Task: estimate the r2SCAN+rVV10 result for C₁₆H₂₈O₂S₂Si₄ [No. 2].
Answer: NN H–C separation 1.08 Å, C–C nearest-neighbor distance 1.38 Å, NN Si–O separation 1.64 Å and NN C–S separation 1.72 Å

Q: What does r2SCAN+rVV10 give for the Mössbauer hyperfine parameters of 121Sb in Rb₈Sb₂Po [No. 71]?
A: The δ(Sb) relative to InSb is 0.93 mm/s, the e²qQ for Sb is 2.38 mm/s, the principal EFG component V_zz at the Sb site is -5.43 ×10²¹ V/m² and the EFG asymmetry (Sb) is 0.05.

Task: estimate the r²SCAN result for ScZrS [No. 129].
Answer: mean net atomic charge of Sc from Bader analysis 1.56 e, mean net atomic charge of Zr from Bader analysis -0.05 e and mean net atomic charge of S from Bader analysis -1.52 e

Q: What does r²SCAN give for LiAgMgF4 [Imma]?
A: The electron effective mass is 0.67 m0.